Simulation summary

At the HSE06 level, a Si dangling bond (backed by two Si and one Ge, a model of the Pb1 centre) with B in place of the Si near the interface of SiO$_{2}$/Si$_{0.75}$Ge$_{0.25}$(001) strained to Si (1.0 angstroms inside the Si$_{0.75}$Ge$_{0.25}$ from interface 1) (remark: one site in one model; not checked against measurements) shows a passivation reaction energy (negative if exothermic) exchanging atoms with α-rhombohedral B and Si (Fermi level at mid-gap of Si0.75Ge0.25) of 0.03 eV.